| Formula | Case | Theory | Remark | Equilibrium charge state over the entire bandgap of amorphous InGaZnO4 [e] |
|---|---|---|---|---|
| near-interface In_Si in a-SiO2/a-InGaZnO4 (model 2) | site in the amorphous SiO2 film, 5.7 Å off interface 1, CN = 4 (O) | r2SCAN | one site in one model; shallow levels aren't counted | -1 |
| tungsten substituting for gallium near the interface of amorphous HfO2 on amorphous InGaZnO4 | in the amorphous InGaZnO4, 6.1 Å away from interface 1 | TASK | one site in one model; shallow levels aren't counted; includes a wider rearrangement of the stack | 3 |